Computed values

gaseous ZrCl3(dmae)⁻, doublet, anion of: trichloro(2-dimethylaminoethoxo)zirconium | ωB97X-D3(BJ) | Hirshfeld charge on the Zr atom 0.38 e | least positive Hirshfeld charge on one Cl atom -0.38 e | most positive Hirshfeld charge on one Cl atom -0.35 e | Hirshfeld charge on the 2-dimethylaminoethoxo ligand -0.28 e | Hirshfeld spin population on the Zr atom 0.80 | lowest Hirshfeld spin population on one Cl atom 0.03
gaseous Zr(SiMe3)(OMe)3, name: trimethoxo(trimethylsilyl)zirconium | ωB97X-D3(BJ) | Hirshfeld charge on the Zr atom 0.72 e | Hirshfeld charge on the trimethylsilyl ligand -0.14 e | Hirshfeld charge on each methoxo ligand -0.19 e